{"compound": "aqueous cleavage of the Si-Br bond of Si(SiH3)3-Br (a cluster model of silicon after a halogen's etch) by HO2⁻ (keeping its O-O bond)", "system": "plus 3 explicit H2O, etchant conc. 1 M, proceeding associatively", "method": "ωB97M-V/SMD//B3LYP-D4", "remark": "this method missed its lab check; rough, as its top isn't a saddle", "zero-point part of the Gibbs energy barrier at 25 °C [kJ/mol]": 0.7, "thermal enthalpy part of the Gibbs energy barrier at 25 °C [kJ/mol]": 5.2, "entropic (-TΔS) part of the Gibbs energy barrier at 25 °C [kJ/mol]": 41.5}